DFT results

[MACE-MPA-0 (machine-learned potential)] antiperovskite Sr3SnO in Pm-3m, -1.2% biaxial strain in the (001) plane: cell volume per atom = 27.0 Å³ per atom
[r2SCAN+SOC] BaPt2As in I-42d, -1% uniaxial strain along [110]: cell volume per atom = 27.5 Å³ per atom
[PBEsol] HfRb₂Cl₄Br₂ in I4/m: cell volume per atom = 30.6 Å³ per atom
[HSE06] Mg₅CaP₄ in P3̄m1, +1.6% biaxial strain in the (0001) plane: cell volume per atom = 20.9 Å³ per atom
[MS-B86bl] RuIr in I4₁/amd: cell volume per atom = 13.7 Å³ per atom
[HSE06] ScZr4In in Cmmm: cell volume per atom = 23.2 Å³ per atom
[PBEsol] Ba2YPdO6 in Fm-3m: cell volume per atom = 14.2 Å³ per atom
[r²SCAN] Ta2NiAu in P4mm: cell volume per atom = 15.9 Å³ per atom